Task: estimate the DFT (r2SCAN) result for yttrium oxyorthogermanate (Y₂GeO₅) in Pnma, no. 62.
Answer: maximum phonon frequency 839 cm^-1, maximum ω_LO(Γ) 839 cm^-1, phonon band centre 362 cm^-1, Θ_D from the first moment of the phonon DOS 694 K, widest gap in the phonon density of states 27 cm^-1 and zero-point vibrational energy (ZPVE) 67.3 meV per atom

Q: What does DFT (r2SCAN) give for lutetium oxide (Lu₂O₃) in Ia3̄, no. 206?
A: The maximum phonon frequency is 623 cm^-1, the maximum ω_LO(Γ) is 617 cm^-1, the phonon band centre is 313 cm^-1, the Θ_D from the first moment of the phonon DOS is 600 K, the widest gap in the phonon density of states is 63 cm^-1 and the zero-point vibrational energy (ZPVE) is 58.2 meV per atom.
In the lab, it shows a Debye temperature of 376.1 K (Mn2O3 type, polycrystal, 293 K, from elastic constants, 96% dense).

Task: estimate the DFT (r2SCAN) result for Lu4Hf3O12 in P-1.
Answer: maximum phonon frequency 756 cm^-1, phonon band centre 335 cm^-1, Θ_D from the first moment of the phonon DOS 643 K, widest gap in the phonon density of states 23 cm^-1, zero-point vibrational energy (ZPVE) 62.3 meV per atom and specific heat at constant volume at 298 K 0.260 J/g·K

Q: What does DFT (r2SCAN) give for strontium disulfide (SrS₂) in I4/mcm, no. 140?
A: The maximum phonon frequency is 485 cm^-1, the phonon band centre is 188 cm^-1, the Θ_D from the first moment of the phonon DOS is 360 K, the widest gap in the phonon density of states is 220 cm^-1, the zero-point vibrational energy (ZPVE) is 34.9 meV per atom and the specific heat at constant volume at 298 K is 0.453 J/g·K.

Q: What does DFT (r2SCAN) give for MgZnGeO₄ in P4₁22, no. 91?
A: The maximum phonon frequency is 739 cm^-1, the maximum ω_LO(Γ) is 739 cm^-1, the phonon band centre is 402 cm^-1, the Θ_D from the first moment of the phonon DOS is 771 K, the widest gap in the phonon density of states is 0 cm^-1 and the zero-point vibrational energy (ZPVE) is 74.7 meV per atom.

Q: What does DFT (r2SCAN) give for Na₂AgF₄ in P2₁/c, no. 14?
A: The maximum phonon frequency is 485 cm^-1, the maximum ω_LO(Γ) is 485 cm^-1, the phonon band centre is 224 cm^-1, the Θ_D from the first moment of the phonon DOS is 431 K, the widest gap in the phonon density of states is 42 cm^-1 and the zero-point vibrational energy (ZPVE) is 41.7 meV per atom.

Q: What does DFT (r2SCAN) give for BaBi₂O₆ in P3̄1m, no. 162?
A: The maximum phonon frequency is 585 cm^-1, the phonon band centre is 305 cm^-1, the Θ_D from the first moment of the phonon DOS is 584 K, the widest gap in the phonon density of states is 87 cm^-1, the zero-point vibrational energy (ZPVE) is 56.6 meV per atom and the specific heat at constant volume at 298 K is 0.278 J/g·K.

Q: What does DFT (r2SCAN) give for huntite-type YGa3(BO3)4 in R32?
A: The maximum phonon frequency is 1442 cm^-1, the maximum ω_LO(Γ) is 1442 cm^-1, the phonon band centre is 543 cm^-1, the Θ_D from the first moment of the phonon DOS is 1042 K, the widest gap in the phonon density of states is 209 cm^-1 and the zero-point vibrational energy (ZPVE) is 101.0 meV per atom.

Task: estimate the r2SCAN+rVV10 result for tetragonal indium monotelluride in I4/mcm, no. 140 (remark: has imaginary modes; may be too low, without LO-TO splitting).
Answer: maximum phonon frequency 189 cm^-1

Q: What does r2SCAN+U give for Ba₂Sr₂Fe₄O₁₁ in Cmmm, no. 65 (remark: may be too low, without LO-TO splitting)?
A: The maximum phonon frequency is 613 cm^-1.

Task: estimate the r2SCAN+U result for Ti₂Sn(PO₄)₃ in R3̄c, no. 167 (remark: has imaginary modes; may be too low, without LO-TO splitting).
Answer: maximum phonon frequency 1059 cm^-1

Q: What does DFT (r2SCAN) give for B2 VRu?
A: The maximum phonon frequency is 313 cm^-1, the phonon band centre is 170 cm^-1, the Θ_D from the first moment of the phonon DOS is 327 K, the widest gap in the phonon density of states is 0 cm^-1, the zero-point vibrational energy (ZPVE) is 31.7 meV per atom and the specific heat at constant volume at 298 K is 0.308 J/g·K.

Task: estimate the r2SCAN+rVV10 result for Rb₂MnTe₂ in Ibam, no. 72.
Answer: maximum phonon frequency 201 cm^-1, maximum ω_LO(Γ) 201 cm^-1, phonon band centre 92 cm^-1, Θ_D from the first moment of the phonon DOS 177 K, widest gap in the phonon density of states 29 cm^-1 and zero-point vibrational energy (ZPVE) 17.2 meV per atom

Q: What does r2SCAN+rVV10 give for ordered W₀.₅Mo₀.₅S₂ in P6̄m2, no. 187?
A: The maximum phonon frequency is 473 cm^-1, the maximum ω_LO(Γ) is 473 cm^-1, the phonon band centre is 291 cm^-1, the Θ_D from the first moment of the phonon DOS is 557 K, the widest gap in the phonon density of states is 45 cm^-1 and the zero-point vibrational energy (ZPVE) is 54.0 meV per atom.

Task: estimate the DFT (r2SCAN) result for SrAu₂F₈ in I4̄, no. 82.
Answer: maximum phonon frequency 654 cm^-1, maximum ω_LO(Γ) 641 cm^-1, phonon band centre 262 cm^-1, Θ_D from the first moment of the phonon DOS 502 K, widest gap in the phonon density of states 260 cm^-1 and zero-point vibrational energy (ZPVE) 48.7 meV per atom

Task: estimate the r2SCAN+rVV10 result for SrCa₈As₆ in R3̄, no. 148.
Answer: maximum phonon frequency 264 cm^-1, maximum ω_LO(Γ) 264 cm^-1, phonon band centre 150 cm^-1, Θ_D from the first moment of the phonon DOS 288 K, widest gap in the phonon density of states 0 cm^-1 and zero-point vibrational energy (ZPVE) 27.9 meV per atom